DFT results

* NiSbO4 in I41md: r2SCAN meta-GGA volume 10.5 Å³/atom
* ScFeGe (11-21) surface in P-62m: r2SCAN meta-GGA surface energy γ 1.55 J m-2
* Al₂SnGeS₆ (110) surface in Fdd2: r²SCAN+rVV10 surface energy γ 0.57 J m-2
* CdFe(SO₄)₂ in C2/m: the RPA on the spins' coupling (on r²SCAN+U's orbitals) (remark: too small to rank the orders) RPA energy difference ΔE = E(AFM) − E(FM) 0.0 meV per magnetic atom
* ZrCr₂ in Cmcm: r2SCAN meta-GGA magnetic moment 0.03 μB/atom
* Li2HgSnSe4 in I-42m, (001) surface: r²SCAN+rVV10 surface energy γ 0.47 J m-2
* τ-Ni₂₁B₆Sb₂: r2SCAN meta-GGA magnetic moment 0.05 μB/atom
* Be₂Ge₂As₃P in C2: r2SCAN meta-GGA ε_∞ (r2SCAN) 10.75